Simulation summary

(100)-oriented tetragonal Al3ZnBa surface (I-4m2), slab thickness = 13.4 Å
functional: MS0
electron work function: 3.42 eV

NbW4S10 (Cm), sheet, 1 layer
functional: HSE06+D3(BJ)
electron work function: 6.01 eV

Pt3Se4Te2, Bi substituting for Pt (next to 3 Se and 3 Te) in a sheet, 1 in 9
functional: DFT-LDA
remark: doubtful
electron work function: 4.95 eV

(010)-oriented orthorhombic BiIn2Au3 surface (Cmcm), slab thickness = 11.5 Å
functional: DFT-LDA
electron work function: 4.25 eV